When Cs<sub>2</sub>ZnCl<sub>3</sub>F<sub>2</sub> (Amm2) is calculated with TM (remark: doubtful: it includes the strain energy of another functional's geometry), the energy of mixing from Cs2ZnF5 and Cs2ZnCl5 in the P4/mmm structure is -2.793 meV/atom.